- Al<sub>3</sub>Cu<sub>2</sub>HfNiTi<sub>2</sub> (space group Amm2): r2SCAN meta-GGA 5d orbital population per Hf atom (occupied states) 3.2, centre of gravity of the occupied Hf 5d states with respect to the Fermi energy -2.27 eV, 3d orbital population per Ti atom (occupied states) 2.9, centre of gravity of the occupied Ti 3d states with respect to the Fermi energy -1.56 eV, 3d orbital population per Ni atom (occupied states) 8.9, centre of gravity of the occupied Ni 3d states with respect to the Fermi energy -2.57 eV